DFT results

LDA + Kubo-Greenwood on PBEsol geometries gives randomly placed Si atoms on Ni sites in NiSi (Pnma) (3.1 per 100 lattice sites, or 6% of the Ni sites, atoms at rest, averaged over directions) (remark: not checked against measurements; a cell changed shape, which a film might not allow) a residual resistivity ρ0 of 42.5 μΩ cm and a residual resistivity per unit defect concentration of 14 μΩ cm per % of sites.
HSE06 predicts that hafnium-site palladium in monoclinic hafnium(IV) oxide (total spin moment of 2 μB in the +2 charge state and 1 μB in the +1 charge state) has a mass-weighted displacement ΔQ between charge states +2 and +1 of 3.17 amu^½ Å and a max. atomic displacement, +2/+1 of 0.16 Å.
HSE06 (partly with r2SCAN force constants) + T-matrix gives oxygen-site phosphorus in wurtzite beryllium monoxide (P6₃mc, no. 186) (q = -1) (remark: not checked against measurements; the defect's scattering is probably a little low; a weak resonance can come from the cell's size; the change in the bonds probably reaches beyond the atoms calculated) a resonant frequency of phonon–defect scattering of 7.4 THz.
optB88-vdW//rev-vdW-DF2 gives CHOH adsorbed on Mo(110) with an O precoverage of 10.7 nm⁻² (simulation cell of 1.12 nm² in the surface plane) (remark: the same calculation in rev-vdW-DF2 missed its lab check on clean surfaces; an adsorbed state may be short-lived; the layer has a lower arrangement that the search missed) an E_ads − E_ads(clean surface), positive if weaker of 0.20 eV.